With HSE06, we obtain for F on N's site with added H near the interface of Al2O3 on GaN(0001) (4.7 Å deep in GaN, interface 1, Ga-face (0001) GaN/Al2O3) (remark: one site in one model; its depth differs with its charge; not checked against measurements) an E_bind(H) referenced to H interstitial 5.1 Å deep in GaN, E_F at valence-band maximum of GaN, positive for binding of -0.39 eV.